compound, symmetry, case, functional, remark, E_surf [J m-2], experiment
trigonal LaGaSn (11-22) surface, "P3m1, trigonal", -, r2SCAN+rVV10, -, 1.0, -
spinel MgRh2O4, Fd-3m, (111) surface, DFT (r2SCAN), -, 2.0, -
Re2N, P63/mmc, (0001) surface, DFT (r2SCAN), -, 1.2, -
Re2FeGe, I-4m2, (112) surface, DFT (r2SCAN), -, 1.5, -
tetragonal Tl4PbTe3 (001) surface, "I4/mcm, tetragonal", -, DFT (r2SCAN), -, 0.1, -
B2 TiOs, Pm-3m, (211) surface, DFT (r2SCAN), -, 3.4, -
pyrochlore-type scandium disilicate (110) surface, -, -, DFT (r2SCAN), may be polar, 1.9, -
orthorhombic TbCoC2 (100) surface, "Amm2, orthorhombic", no spin, DFT (r2SCAN), -, 2.0, -
triclinic LaNi2AsO6 (001) surface, "P1, triclinic", -, r2SCAN+U+rVV10, may be polar, 1.3, -
monoclinic Sc4V23CuGe24 (11-1) surface, "C2, monoclinic", -, DFT (r2SCAN), -, 1.8, -
tetragonal Ra2AuScO4 (001) surface, "P4/mmm, tetragonal", -, DFT (r2SCAN), may be polar, 1.3, -
triclinic Zn3Al2Te6 (100) surface, "P1, triclinic", -, r2SCAN+rVV10, -, 0.5, -
γ-TiAl, P4/mmm, (101) surface, DFT (r2SCAN), -, 1.9, -
tetragonal MgGaAl (001) surface, "I4_1/amd, tetragonal", -, DFT (r2SCAN), -, 0.5, -
ZrTe5, Cmcm, (041) surface, r2SCAN+rVV10, -, 0.2, -
orthorhombic CaInBr3 (041) surface, "Cmcm, orthorhombic", -, r2SCAN+rVV10, -, 0.2, -
Hf4ZrC5, I4/m, (310) surface, DFT (r2SCAN), -, 1.8, -
hexagonal Y3Pd2In3 (11-20) surface, "P-62m, hexagonal", -, DFT (r2SCAN), -, 1.2, -
HfTiSi, I4/mmm, (001) surface, DFT (r2SCAN), -, 2.0, -
orthorhombic lanthanum indate (121) surface, -, -, r2SCAN+rVV10, -, 1.4, -
triclinic Ag2HgSnSe3S (101) surface, "P1, triclinic", -, r2SCAN+rVV10, perhaps lowered by a distortion, 0.4, -
Ti3Sn7O20, Cmmm, (010) surface, DFT (r2SCAN), -, 1.1, -
cubic Co2AuTe4 (100) surface, "Fd-3m, cubic", no spin, r2SCAN+rVV10, -, 0.8, -
triclinic Pb16PtZr12Ti3O48 (101) surface, "P1, triclinic", -, DFT (r2SCAN), -, 0.8, -
AgZnInTe3, C2221, (510) surface, r2SCAN+rVV10, -, 0.5, -
tetragonal Ti2Al (112) surface, "I4/mcm, tetragonal", -, DFT (r2SCAN), -, 1.8, -
cubic ordered Hg0.25Cd0.75Se (211) surface, "P-43m, cubic", -, r2SCAN+rVV10, -, 0.5, -
ScHfAlSi2, Imm2, (011) surface, DFT (r2SCAN), -, 1.6, -
cubic WCr2 (311) surface, "Fd-3m, cubic", no spin, DFT (r2SCAN), -, 3.5, -
monoclinic YAg16In15Se16S16 (20-3) surface, "C2, monoclinic", -, DFT (r2SCAN), -, 0.4, -
monoclinic Ta4Nb4Ru (111) surface, "C2/m, monoclinic", -, DFT (r2SCAN), -, 2.8, -
cubic silver (Ag), "Fm-3m, cubic", (211) slab, r2SCAN+rVV10, -, 1.3, Ag (Fm-3m): mean surface energy = 1.13 J/m²